formula & system & functional & remark & result \\
\hline
the reaction RuO2* → RuO* + O* on Ru(0001) precovered with 3.9 C per nm² & 1.02 nm² cell & rev-vdW-DF2 & this method missed its lab check on clean surfaces' barriers; the search may have missed a lower arrangement of the layer; any barrier to entering the layer is left out & transition-state energy relative to the gas-phase reactant -4.31 eV \\
loss of one H atom from adsorbed H$_2$O$_2$ to the Mo(110) surface, leaving OOH* and H* & - & rev-vdW-DF2 & this method missed its lab check; only an estimate, as no saddle converged; a reactant or product has no intact minimum & transition-state energy relative to the gas-phase reactant -0.81 eV \\
reaction Rh(acac)(cod)* → Rh(cyclo[CH2CH2CHCHCH2CHCHCH])(acac)* + H* on Rh(111) precovered with 3.8 NH per nm² & 1.57 nm² cell, acac: acetylacetonate, cod: 1,5-cyclooctadiene & r2SCAN+rVV10//rev-vdW-DF2 & the same calculation in rev-vdW-DF2 missed its lab check on clean surfaces' barriers; any barrier to entering the layer is left out; the slab's lower magnetic state isn't used & transition-state energy relative to the gas-phase reactant -1.75 eV \\
reaction Ti(N(CH3)2)4* → Ti(CH3NCH2)(N(CH3)2)3* + H* on Si-terminated C54-TiSi2(111) precovered with 17.6 Ti per nm² & 1.82 nm² surface supercell & RPBE//rev-vdW-DF2 & the barrier may be too high, as the path starts above the reactants' lowest state; the program warned about an electronic state & transition-state energy relative to the gas-phase reactant 0.22 eV \\
the reaction SiHI3* → SiHI2* + I* on Co/Si-terminated CoSi(100) & - & r2SCAN+rVV10//rev-vdW-DF2 & the same calculation in rev-vdW-DF2 missed its lab check; the barrier may be too low, as DFT didn't follow the whole path; it probably has a faster way to split; the slab's lower magnetic state isn't used & transition-state energy relative to the gas-phase reactant -2.75 eV \\
bond-breaking step (CH3)2NNH2* → CH3N(CH2)NH2* + H* on fluorine-precovered iridium (111), 11.6 F nm⁻² & surface cell area 1.03 nm² & RPBE//rev-vdW-DF2 & any barrier to entering the layer is left out & transition-state energy relative to the gas-phase reactant -1.61 eV \\
bond scission step C$_2$H$_4$* → CH$_2$CH* + H* on the Al/Sc-terminated (111) facet of Al$_3$Sc at an initial coverage of 13.8 N* per nm² & 1.16 nm² surface supercell & RPBE//rev-vdW-DF2 & the layer has a lower arrangement that the search missed; the barrier may be too high, as the path starts above the reactants' lowest state; the surface itself rearranges; counts from the reactant's rearranged layer; the top may be too high, as its layer is in a higher form than the reactant's; the layer is metastable & transition-state energy relative to the gas-phase reactant 1.61 eV; ΔE$_a$,app (covered − clean), with gas-phase reference states 0.78 eV \\
reaction Al(CH3)2Cl* → Al(CH3)2* + Cl* on Al-terminated θ-CuAl2(001) precovered with 2.2 acac per nm² & 1.83 nm² cell, acac: acetylacetonate & RPBE//rev-vdW-DF2 & the layer has a lower arrangement that the search missed; the saddle has no imaginary mode on a rigid slab; the surface itself rearranges; any barrier to entering the layer is left out & transition-state energy relative to the gas-phase reactant 1.10 eV \\
the reaction Ni(iPr-amd)2* → Ni(CH3CH(CH3)NC(CH3)NC(CH3)CH3)(iPr-amd)* + H* on Al/Ni-terminated NiAl(110) precovered with 12.2 Al per nm² & 1.64 nm² cell, iPr-amd: N,N'-diisopropylacetamidinate & optB88-vdW//rev-vdW-DF2 & the same calculation in rev-vdW-DF2 missed its lab check on clean surfaces' barriers; the surface itself rearranges & transition-state energy relative to the gas-phase reactant -2.70 eV \\
reaction C6H6* → CHCHCHCHCHCH* on Al-terminated γ-TiAl(110) & - & RPBE//rev-vdW-DF2 & - & transition-state energy relative to the gas-phase reactant 2.39 eV \\
SiF$_3$CH$_3$(ads) → SiF$_2$CH$_3$(ads) + F(ads) on tetragonal MoSi$_2$(112) (Si termination, F precoverage 14.5 nm⁻²) & 1.24 nm² surface supercell & RPBE//rev-vdW-DF2 & the layer has a lower arrangement that the search missed; the surface itself rearranges; counts from the reactant's rearranged layer; the top may be too high, as its layer is in a higher form than the reactant's; may include a further rebuilding of the surface & transition-state energy relative to the gas-phase reactant 3.20 eV; ΔE$_a$,app (covered − clean), with gas-phase reference states 1.78 eV \\
the reaction Ru(dmbd)(CO)3* → Ru(CH3C(CH2)C(CH2)CH2)(CO)3* + H* on Al-terminated RuAl(100) precovered with 14.9 Al per nm² & 1.61 nm² cell, dmbd: 2,3-dimethylbutadiene & r2SCAN+rVV10//rev-vdW-DF2 & the same calculation in rev-vdW-DF2 missed its lab check on clean surfaces' barriers; the layer is metastable; DFT didn't follow the whole path & transition-state energy relative to the gas-phase reactant -1.02 eV; ΔE$_a$,app (covered − clean), with gas-phase reference states -0.55 eV \\
the reaction Al(CH3)Cl2* → Al(CH3)Cl* + Cl* on Ni(111) & - & RPBE//rev-vdW-DF2 & - & transition-state energy relative to the gas-phase reactant -0.50 eV \\
reaction Ti(N(CH3)2)4* → Ti(N(CH3)2)3* + N(CH3)2* on Si-terminated TiSi(210) (axes b < c < a) & - & RPBE//rev-vdW-DF2 & the barrier may be too low, as DFT didn't follow the whole path; the top lies below the separated reactants or products & transition-state energy relative to the gas-phase reactant 0.55 eV \\